HfO<sub>2</sub>/SiO<sub>2</sub>/Si<sub>0.75</sub>Ge<sub>0.25</sub>(001) (channel strained to Si), Hf atom (bonded to 6 O at 1.95 to 2.49 Å; 0.8 Å into the amorphous SiO2 from the SiO2/HfO2 interface nearest the channel's lower face) in a stack
functional: r2SCAN ΔSCF on HSE06 geometries
remark: atoms' shifts narrowly missed their lab check; one small model of the interface; the alloy is an ordered stand-in; a final state kept from drawing electrons into an empty level; the frozen core made Hf's shifts 21% too large in test molecules; includes this model's interface dipole
Hf 4f CLS vs. mean BE inside a-HfO<sub>2</sub>: 0.47 eV

non-crystalline HfO<sub>2</sub> on top of a single WS<sub>2</sub> monolayer, Hf atom (bonded to 5 O at 1.99 to 2.18 Å and 1 Hf at 3.56 Å; 2.0 Å from the defect's centre; 5.1 Å into the amorphous HfO2 from the interface) at an O vacancy (charge +1; spin moment 1 μB; 3.2 Å into the amorphous HfO2 from the interface) in a stack
functional: PBEsol ΔSCF on HSE06+D3(BJ) geometries
remark: atoms' shifts narrowly missed their lab check; one small model of the interface; the mean of any spin-split line; the frozen core made Hf's shifts 21% too large in test molecules
Hf 4f BE shift vs. the same atom without the defect: 0.21 eV

non-crystalline HfO<sub>2</sub> on top of a single MoS<sub>2</sub> monolayer, Hf atom (bonded to 6 O at 2.07 to 2.21 Å; 2.1 Å from the defect's centre; 5.3 Å into the amorphous HfO2 from the interface) at an O vacancy (charge 0; 5.1 Å into the amorphous HfO2 from the interface) in a stack
functional: HSE06 ΔSCF on HSE06+D3(BJ) geometries
remark: atoms' shifts narrowly missed their lab check; one small model of the interface; the frozen core made Hf's shifts 21% too large in test molecules
Hf 4f BE shift vs. the same atom without the defect: -0.75 eV

HfO<sub>2</sub>/SiO<sub>2</sub> (IL)/Si(110), Hf atom (bonded to 6 O at 1.95 to 2.33 Å; 3.3 Å from the defect's centre; 3.3 Å into the amorphous HfO2 from the SiO2/HfO2 interface nearest the channel's lower face) at an O vacancy (charge 0; 4.8 Å into the amorphous HfO2 from the SiO2/HfO2 interface nearest the channel's upper face) in a stack
functional: PBEsol ΔSCF on HSE06 geometries
remark: atoms' shifts narrowly missed their lab check; one small model of the interface; without the defect, a final state kept from drawing electrons into an empty level; a final state kept from drawing electrons into an empty level; the frozen core made Hf's shifts 21% too large in test molecules
Hf 4f BE shift vs. the same atom without the defect: -0.14 eV
initial-state contribution to the Hf 4f core-level shift relative to the same atom without the defect: 0.02 eV
final-state component of the Hf 4f CLS vs. the same atom in the defect-free cell: -0.16 eV

monoclinic hafnium dioxide (space group P2<sub>1</sub>/c), beryllium substitutional on hafnium (BeHf), charge 0, atom: Hf with 7 O at 2.03 to 2.27 Å and 1 Be at 2.78 Å, 2.8 Å from the defect
functional: PBEsol ΔSCF on r2SCAN geometries
remark: such values missed their lab check, which had only other elements; metastable, as the same atoms form a lower defect; the frozen core may make Hf's shifts 10 to 20% too large
Hf 4f core-level shift (CLS) referenced to the ideal bulk crystal: -0.04 eV

monoclinic HfO<sub>2</sub>(010) with platinum(111) top and bottom electrodes, Hf atom (bonded to 7 O at 2.08 to 2.22 Å; 1.9 Å from the defect's centre; 5.1 Å into the monoclinic HfO2(010) from the electrode's outer plane) at an O vacancy (4.1 Å into the monoclinic HfO2(010) from the electrode's outer plane) in a stack
functional: r2SCAN ΔSCF
remark: atoms' shifts narrowly missed their lab check; one small model of the interface; atoms move off their sites; the defect has rebonded away from its first site; the frozen core made Hf's shifts 21% too large in test molecules
Hf 4f BE shift vs. the same atom without the defect: 0.38 eV

amorphous HfO<sub>2</sub> film on amorphous InGaZn<sub>4</sub>O<sub>7</sub>, Hf atom (bonded to 6 O at 2.02 to 2.35 Å and 1 F at 2.17 Å; bonded to the added F; 2.9 Å into the amorphous HfO2 from the interface) at an O vacancy with added F (charge +1; 1.8 Å into the amorphous HfO2 from the interface) in a stack
functional: PBEsol ΔSCF on HSE06 geometries
remark: atoms' shifts narrowly missed their lab check; one small model of the interface; the frozen core made Hf's shifts 21% too large in test molecules
ΔBE(Hf 4f) vs. the interior mean of defect-free amorphous HfO<sub>2</sub>: 0.24 eV
initial-state (IS) core-level shift ΔE<sub>IS</sub> of Hf 4f, with the mean binding energy inside the defect-free amorphous HfO<sub>2</sub> taken as zero: 0.26 eV
screening contribution to the Hf 4f binding-energy shift with respect to the average inside the a-HfO<sub>2</sub> without the defect: -0.02 eV

m-HfO<sub>2</sub>(001) on a-SiO<sub>2</sub>, Hf atom (bonded to 5 O at 1.96 to 2.17 Å; 1.9 Å from the defect's centre; 1.7 Å into the monoclinic HfO2 from the interface) at an O vacancy (charge +1; spin moment 1 μB; 0.8 Å into the monoclinic HfO2 from the interface) in a stack
functional: PBEsol ΔSCF on HSE06 geometries
remark: atoms' shifts narrowly missed their lab check; one small model of the interface; the mean of any spin-split line; the frozen core made Hf's shifts 21% too large in test molecules
shift in the hafnium 4f binding energy from its average in the interior of the monoclinic HfO<sub>2</sub> in the structure without the defect: 0.31 eV

ordered Hf<sub>0.5</sub>Zr<sub>0.5</sub>O<sub>2</sub> (space group Pc), lanthanum substitutional on zirconium next to an oxygen monovacancy (LaZr–VO), polar orthorhombic phase, Hf and Zr in alternate (001) planes, charge -1, on the O site with 2 Zr at 2.04 to 2.16 Å and 1 Hf at 2.13 Å, atom: Hf with 6 O at 2.05 to 2.26 Å, 2.2 Å from the defect
functional: PBEsol ΔSCF on r2SCAN geometries
remark: such values missed their lab check, which had only other elements; the frozen core may make Hf's shifts 10 to 20% too large
Hf 4f core-level shift (CLS) referenced to the ideal bulk crystal: -0.88 eV

amorphous HfO<sub>2</sub> film on amorphous In<sub>3</sub>GaZn<sub>2</sub>O<sub>8</sub>, Hf atom (bonded to 5 O at 1.99 to 2.18 Å and 1 Zn at 3.06 Å; 2.0 Å from the defect's centre; at the interface) at an O vacancy (charge 0; 0.1 Å into the amorphous HfO2 from the interface) in a stack
functional: HSE06 ΔSCF
remark: atoms' shifts narrowly missed their lab check; one small model of the interface; the frozen core made Hf's shifts 21% too large in test molecules
ΔBE(Hf 4f) vs. the interior mean of defect-free amorphous HfO<sub>2</sub>: -0.41 eV

Ti<sub>3</sub>AlC(001)/m-HfO<sub>2</sub>(001)/Ti<sub>3</sub>AlC(001) stack, Hf atom (bonded to 5 O at 1.97 to 2.30 Å and 1 B at 2.58 Å; bonded to the added B; 2.6 Å into the monoclinic HfO2(001) from the electrode's outer plane) at interstitial B (0.6 Å outside the electrode's outer plane) in a stack
functional: r2SCAN ΔSCF
remark: atoms' shifts narrowly missed their lab check; one small model of the interface; the stack's own moments are left out; without the defect, a final state screened by an electron from the metal, up to 1 eV under the poorly screened one; a final state screened by an electron from the metal, up to 1 eV under the poorly screened one; the frozen core made Hf's shifts 21% too large in test molecules
Hf 4f BE shift vs. the same atom without the defect: 0.16 eV